1. hexagonal nickel(II) telluride in No. 194, same cell size and shape as PdTe: LDA density of states within about 0.2 eV of the Fermi level 0.740 states/eV per atom, mean Fermi velocity 4.338 10⁵ m/s, largest spin moment on one atom 0.000 μB
2. tetragonal strontium hafnium tin oxide Sr2HfSnO6 in No. 87: GGA-PBEsol volume 13.3 Å³/atom